{"compound": "shorted FeCAP made of (001)-oriented Pca21 Hf0.5Zr0.5O2 and Mo(110) electrodes", "system": "8 cation planes thick, ordered alloy, bcc Mo strained to fit the film, abrupt single-domain model, polarization counted from cubic fluorite, with Sr in place of all the outermost cations and 1 O removed for each outermost cation at its top interface, at the top electrode", "method": "TASK on r²SCAN+rVV10 geometries", "remark": "the same calculation in r2SCAN+rVV10 missed its lab check; includes any change in the interface's bonding", "change in electron barrier height on polarisation reversal (pointing away from the electrode minus towards it) [eV]": -0.32}